Simulation summary

diamond cubic Si, complex of a substitutional Sb atom and a substitutional Au atom, charge -1, spin 1/2, about Cs symmetry, nucleus: Si with 4 Si at 2.36 to 2.37 Å, 5.89 Å from the atom with the most spin, mean of 2 alike | DD-PBE0 on HSE06 geometries (remark: the isotropic part lacks core polarization) | isotropic HFCC of ²⁹Si -31.9 MHz | A_dip(²⁹Si) (A∥ = A_iso + 2A_dip) -4.20 MHz